{"formula": "zircon-type ZrSiO4", "case": "Zr-site Pt (PtZr)", "xc": "DD-RSH-CAM", "remark": "this charge state isn't settled", "r_min(Pt–O), charge state q = -4 [Å]": 2.09, "distance of the Pt atom from the lattice site, charge -4 [Å]": 0.71}